Q: What does DFT (r2SCAN) give for orthorhombic Zr<sub>3</sub>WRu<sub>2</sub>Si<sub>3</sub> (010) (space group Amm2) (11.9 Å film)?
A: The vacuum work function is 3.95 eV.